| Compound | System | Method | Remark | A_iso(¹⁸³W) [MHz] |
|---|---|---|---|---|
| monoclinic HfO2 | pair made of an Al substitutional on Hf and a W substitutional on Hf, charge -1, spin 1, about C1 symmetry, nucleus: W with 7 O at 2.04 to 2.20 Å, part of the defect and with the most spin | PBEsol on HSE06 geometries | transition-metal guests' couplings missed their lab check; much of the isotropic part may be the PAW potential's error; the PAW potential made test molecules' isotropic parts too large; the orbital term is left out, and may be large; the isotropic part lacks core polarization | -112 |